First-principles data

CaNbO3 [R-3c]; AM05; D(E) averaged from about 0.4 eV below to about 0.4 eV above E_F 0.324 states/eV per atom
phosphonium bromide [P4/nmm], strained +3% in shear between [100] and [001]; MACE-MPA-0+D3(BJ) (machine-learned potential) (remark: without LO-TO splitting); top zone-centre optical mode 2316 cm-1